Calculated properties

According to PBEsol, InAl2N3 in I-4m2, No. 119 (constrained to the GaAl2N3 lattice) has an average nearest-neighbour interatomic distance of 1.881 Å and a ⟨d⟩ from the In site to its 4 NNs of 2.060 Å. At the PBEsol level, LaOF in R-3m, No. 166 (constrained to the YOF lattice) shows an average nearest-neighbour interatomic distance of 2.299 Å and a ⟨d⟩ from the La site to its 8 NNs of 2.330 Å.